First-principles data

crystal, case, theory, remark, molar fraction at a saturation vapour pressure of 1 Torr
gaseous Zr2(NMe2)8 in the saturated vapor over solid Zr2(NMe2)8, "hypothetical C2/c molecular crystal with 2 formula units in the primitive cell, packing taken from the Hf analog", PBE0-D4//rev-vdW-DF2, "the same calculation in rev-vdW-DF2 missed its lab check on differences between like compounds; melting and decomposition are ignored; this method overstates metal-organics' vapor pressures, on average over tenfold; a very soft mode may overstate the entropy and pressure", 2e-12
gaseous Hf2(NMe2)8 in the saturated vapor over solid Hf2(NMe2)8, "molecular crystal, sp. gr. C2/c, Z(primitive) = 2", PBE0-D4//rev-vdW-DF2, "the same calculation in rev-vdW-DF2 missed its lab check on differences between like compounds; melting and decomposition are ignored; this method overstates metal-organics' vapor pressures, on average over tenfold; a very soft mode may overstate the entropy and pressure", 9.2e-12
gaseous CdC13H31NP2Se2 in the saturated vapor over solid Cd2(C12H28NP2Se2)2(Me)2 (C12H28NP2Se2 has SMILES CC(C)P(=[Se])(N=P([Se-])(C(C)C)C(C)C)C(C)C), P1̄ molecular crystal with 1 formula unit in the primitive unit cell, r2SCAN-D4//rev-vdW-DF2, "the same calculation in rev-vdW-DF2 missed its lab check on differences between like compounds; melting and decomposition are ignored; this method overstates metal-organics' vapor pressures, on average over tenfold", 1
gaseous In2(C6H12NO)2(Me)4 in the saturated vapor over solid In2(C6H12NO)2(Me)4 (C6H12NO has SMILES CC([O-])=NC(C)(C)C), "molecular crystal, space group P-1, hypothetical packing copied from the Al analogue", rev-vdW-DF2, "this method missed its lab check on differences between like compounds; melting and decomposition are ignored; this method overstates metal-organics' vapor pressures, on average over tenfold; this functional's sublimation energies depend on the pseudopotentials", 0.060